Simulation summary

## Ta2BaO6 (space group P-31m), oxygen interstitial
hybrid DFT (HSE06) results
remark: further charges may be stable
transition level (0/2-) above E_v: 2.83 eV
transition level (0/2-) below E_c: 3.10 eV

## MoPrO4Br (space group P-1), (010) facet, terminated by O over Br, from the bulk band edges
DFT (r2SCAN) results
remark: 4f levels left out
ionization potential (IP): 7.32 eV

## Cu2GdSi2 (space group I4/mmm), (103) facet, terminated by Cu over Si
DFT (r2SCAN) results
work function φ: 4.13 eV

## MoxSn1−xS2 (x = 0.872) (space group R3m), random alloy
hybrid DFT (HSE06) results
theoretical band gap: 0.17 eV

## chalcopyrite MgGeAs2, oxygen incorporated on the arsenic sublattice
hybrid DFT (HSE06) results
donor level (+/0) above E_v: 0.10 eV
donor level (+/0) below E_c: 1.42 eV
acceptor level (0/-) above E_v: 0.76 eV
acceptor level (0/-) below E_c: 0.76 eV

## YPt5Al2 (space group I4/mmm), (103) surface, ending in half a plane of Y over Pt
DFT (r2SCAN) results
work function φ: 3.70 eV

## NbGaO4 (space group C2/m), (100) facet, terminated by O over Nb
DFT (r2SCAN) results
outward shift δz of outer O atoms with respect to mid-slab: -0.28 angstrom

## bulk 2H-WSe2, migration of the germanium interstitial, q = 0, unpaired electrons: 2
DFT (r2SCAN) results
remark: r2SCAN's barrier changed by -0.14 eV from the smaller supercell to the larger, so it may not be converged in the cell's size; If the spin changes on the way, to 0 unpaired electrons, the barrier in r2SCAN could be as low as 0.63 eV; If the spin changes on the way, to 0 unpaired electrons, the barrier in HSE06 could be as low as 0.56 eV
ΔE_m for migration in the (0 0 1) plane: 0.78 eV
activation barrier for 3D migration (upper bound): 2.39 eV

## C16H20CoN14S2 (space group P-1), (111) facet, terminated by S (out of HNS) over CH, HN (out of HNS) and CH2
r2SCAN+rVV10 results
outward shift δz of outer S atoms with respect to mid-slab: -0.54 angstrom

## Ba3FeN3 (space group P63/m), (10-10) surface, ending in Ba over N, from the bulk band edges
DFT (r2SCAN) results
ionization potential (IP): 2.00 eV

## TaSmNaKO5 (space group P4/nmm), zirconium incorporated on the samarium sublattice
r2SCAN with HSE06 band edges results
remark: further charges may be stable
N_unpaired (excluding 4f, q = +1): 0.00
N_unpaired (excluding 4f, q = 0): 1

## PtPdLa2 (space group Amm2), (011) facet, terminated by La over Pd and, on the other side, terminated by La over Pt
DFT (r2SCAN) results
average surface energy of the two slab faces: 1.12 J m-2
azimuthally averaged mean surface stress (tensile > 0): 1.3 N/m

## EuNaAsS4 (space group Ama2), (120) facet, terminated by a half layer of S over a half layer of EuS2, a half layer of S and As, from the bulk band edges
hybrid DFT (HSE06) results
E_vac − E_CBM: 4.51 eV

## MgF2 (space group Pbcn), sulfur incorporated on the fluorine sublattice
r2SCAN with HSE06 band edges results
remark: further charges may be stable
number of unpaired electrons in the +3 charge state: 0.00
number of unpaired electrons in the +1 charge state: 0.00
number of unpaired electrons in the 0 charge state: 1
number of unpaired electrons in the -1 charge state: 0.00

## ZnGaInO4 (space group P2/m), defect pair of fluorine incorporated on the oxygen sublattice and nitrogen incorporated on the oxygen sublattice, alloy with ordered site occupancy
hybrid DFT (HSE06) results
remark: shallow levels aren't counted
lowest stable charge state: 0 e

## GdYWO6 (space group P2_12_12_1), random alloy
DFT (r2SCAN) results
E_f: -3.27 eV/atom